{"compound": "antipolar Pbca-Hf₀.₅Zr₀.₅O₂ with 6.25% of the host cations replaced by gadolinium and 1.56% of the oxygen sites left vacant to compensate", "system": "clamped to the polar phase's (111) plane at +3% biaxial strain, in its own lowest orientation, one quasi-random Hf15Zr15Gd2O63 cell", "method": "r2SCAN+rVV10", "average volume per cation [Å^3]": 34.86, "mean of the two in-plane normal stresses (positive in tension) [GPa]": 8.8}
{"compound": "TiCl₄ on clean Al(111)", "system": "coverage 0.91 per nm², intact", "method": "r2SCAN+rVV10", "minimum Ti-Al distance between adsorbate Ti and surface Al [angstrom]": 2.72, "minimum Cl-Al distance between adsorbate Cl and surface Al [angstrom]": 2.29, "largest change in Ti–Cl bond distance upon adsorption [angstrom]": 0.321}
{"compound": "reaction Al(hfac)I* → AlI* + hfac* on Al-terminated θ-CuAl2(001)", "system": "hfac: hexafluoroacetylacetonate", "method": "rev-vdW-DF2", "remark": "this method missed its lab check; the saddle has no imaginary mode on a rigid slab", "activation energy from the adsorbed reactant [eV]": 0.68}
{"compound": "amorphous HfO₂ surface with an OH density of 6.7 nm⁻²", "system": "reaction MoO2Cl2 → MoO2Cl* + Cl* at a full inhibitor layer of (dimethylamino)trimethylsilane (bound by SiMe3(NMe2) + H* → SiC3H9* + C2H7N; 2.5 per nm²), 1.19 nm² cell, gas at 10 Pa", "method": "transition-state theory on rev-vdW-DF2//r2SCAN+rVV10", "remark": "not checked against measurements; one patch of a glass that a learned potential made; with estimated vibrations", "log10 k_fwd (k_fwd in s⁻¹, adsorbed reactant) at 400 °C": 3.4}
{"compound": "the gas-phase dissociative ionization e⁻ + Hguan → CH3CHNC(N(CH3)2)NHCH(CH3)2⁺ + CH3 + 2 e⁻", "system": "parent molecule: N,N'-diisopropyl-N'',N''-dimethylguanidine", "method": "r2SCAN-D4//ωB97X-D3(BJ)", "reaction threshold energy from thermochemistry at 0 K [eV]": 7.59}
{"compound": "2H-MoS2 (P63/mmc) with V on 4.17% of the Mo sites (7.7×10²⁰ cm⁻³)", "system": "bulk layered crystal, periodic array of neutral dopants, at the undoped r2SCAN+rVV10 lattice, no spin-orbit coupling", "method": "HSE06 on r2SCAN+rVV10 geometries", "remark": "not checked against measurements", "v_doped/v_undoped (band velocity at the Fermi surface, supercell folding corrected)": 0.99, "spectral weight of the unfolded band at the Fermi surface [%]": 85, "fraction of the band's weight on vanadium at the Fermi surface [%]": 9.9, "wavefunction weight of the undoped band on the replaced atom at k_F [%]": 2.9}
{"compound": "the gas-phase dissociative electron attachment e⁻ + CH2Br → CHBr⁻ + H", "method": "CCSD(T)//ωB97X-D3(BJ)", "remark": "not checked against measurements", "reaction threshold energy from thermochemistry at 0 K [eV]": 2.88}
{"compound": "alpha-Al₂O₃", "space_group": "R-3c", "system": "Al-site Fe, charge +1, spin 1, about C1 symmetry, nucleus: O with 1 Fe at 1.84 Å and 3 Al at 1.90 to 2.05 Å, 1.84 Å from the atom with the most spin", "method": "HSE", "smallest-magnitude principal value of the ¹⁷O hyperfine tensor [MHz]": -3.15, "oxygen-17 hyperfine interaction tensor eigenvalue with the middle absolute value [MHz]": 9.31, "¹⁷O principal hyperfine coupling constant (largest in magnitude) [MHz]": -11.5, "core spin-polarisation contribution to A_iso(¹⁷O) [MHz]": 1.75}
{"compound": "polar o-ZrO₂ with 6.25% of the cations replaced by Gd and 1.56% of the O sites left vacant as compensation", "system": "(001) film at 0% biaxial strain, one quasi-random Zr30Gd2O63 cell, uniform polarization reversal with the polar and spacer layers swapping roles", "method": "r²SCAN", "remark": "the same calculation in r2SCAN+rVV10 missed its lab check; real films switch at far lower fields", "intrinsic switching field from the maximum slope of the energy path, forward [MV/cm]": 5.4, "ideal coercive field from the steepest point of the switching energy profile, backward [MV/cm]": 5.7}
{"compound": "the gas-phase reaction Sb(NEtMe)3 + H2O → Sb(NEtMe)2(OH) + HNEtMe", "method": "transition-state theory on ωB97M-V//PBE0-D3(BJ)", "remark": "not checked against measurements; the barrier from the reactants' complex may be much higher", "log10 of the pseudo-first-order rate constant in s⁻¹ at 100 Pa of co-reactant and 200 °C": -1.1, "log10 of the pseudo-first-order rate constant in s⁻¹ at 100 Pa of co-reactant and 300 °C": -0.5, "log10 of the pseudo-first-order rate constant in s⁻¹ at 100 Pa of co-reactant and 400 °C": -0.1}
{"compound": "α-quartz SiO₂", "space_group": "P3₂21", "system": "Si-site Pb, charge +1, spin 1/2, about C1 symmetry, nucleus: O with 1 Si at 1.70 Å and 1 Pb at 2.21 Å, with the most spin", "method": "DD-PBE0 on HSE06 geometries", "remark": "HSE06, which gave the structure, may spread the hole too far", "isotropic ¹⁷O hyperfine constant A_iso [MHz]": -61.7, "¹⁷O anisotropic hfi parameter (A∥ − a)/2 [MHz]": -135, "¹⁷O nuclear quadrupole coupling e²Qq/h [MHz]": -14.4, "net spin within the atom's Voronoi cell [electrons]": 0.922}
{"compound": "amorphous Ga-Zn oxide (Ga:Zn = 1:2)", "system": "O atom (neighbours Ga at 1.85 Å (which has 3 O), Ga at 1.92 Å (4 O), Ga at 1.94 Å (4 O); 2.56 Å from the defect) at an O vacancy (charge +1; the missing O was bonded to 1 Ga and 2 Zn; nearest metals Zn at 1.6 Å, Ga at 1.8 Å, Zn at 2.4 Å, Ga at 3.2 Å and Zn at 3.4 Å)", "method": "LAK on r2SCAN geometries", "remark": "a learned potential made the glass; this form is never the stable one in HSE06", "s-channel spin population in the atom's projector augmented-wave sphere [electrons]": 0.006, "spin-up minus spin-down p occupancy of the atom's PAW sphere [electrons]": 0.057}
{"compound": "Si₀.₅Ge₀.₅(100)(2×1) with two H per dimer (one on each atom)", "system": "etch step (*Si)2(*SiH)Ge(OH) + H2O(g) → (*Si)2Ge(OH)2 + *SiH2 (H2O breaking the Ge-Si dimer bond), at the Ge that starts bonded to O at 1.81, Si at 2.40, Si at 2.42 and Si at 2.46 Å, whose 2.46 Å bond breaks, 1.22 nm² cell", "method": "HSE06-D3(BJ)//r2SCAN+rVV10", "remark": "r2SCAN+rVV10 missed its lab check on barriers; one random arrangement of the alloy", "E_act (adsorbed reactants → TS) [eV]": 1.50, "ΔE‡ measured from the separated reactants [eV]": 1.02, "energy barrier for the reverse reaction [eV]": 1.25}
{"compound": "InGaZnO₄ quenched into the amorphous state at 270 K ps⁻¹", "system": "O atom (bonded to 3 In and 1 Ga; 2.61 Å from the defect) at interstitial H (charge -1; as a hydroxyl; nearest metals Ga at 2.2 Å, In at 2.6 Å, In at 2.6 Å, Zn at 2.9 Å and In at 3.4 Å)", "method": "HSE06 on r2SCAN geometries", "remark": "such values missed their lab check; a learned potential made the glass; it may ionize in a larger cell; metals trap two of the electrons, and in HSE06 such forms are almost never as stable as charge +1", "¹⁷O quadrupole coupling C_Q (eQV_zz/h) [MHz]": -1.81}
{"compound": "interstitial Ag in amorphous Ti₃₈B₂₅N₃₇", "system": "relaxed from the largest voids, mean over sites", "method": "r²SCAN", "remark": "this method missed its lab check; a learned potential made the glass; single hops understate the barrier to diffusion", "lowest single-hop migration barrier [eV]": 1.27, "saddle-point energy of the lowest-barrier hop relative to bulk Ag [eV]": 3.23}
{"compound": "Mo", "space_group": "Im-3m", "system": "in biaxial tension in (110), equal strains in the plane, free along its normal", "method": "r²SCAN", "relative volume change at 10% biaxial strain [%]": 9.2, "relative volume change at 11% biaxial strain [%]": 9.3, "relative volume change at 12% biaxial strain [%]": 9.4}